First-principles data

amorphous SiO2 with 4.1 OH per nm², reaction GeH4 → GeH3* + H* (with the H going to the surface's O, opening one of the surface's Si-O bonds), 1.45 nm² cell; r2SCAN+rVV10 (remark: one patch of a glass that a learned potential made; the reference surface relaxed to a lower form; the slab has a lower form); final-state (FS) bond length of the new H–O bond 0.97 Å; final-state (FS) bond length of the new Ge–Si bond 2.37 Å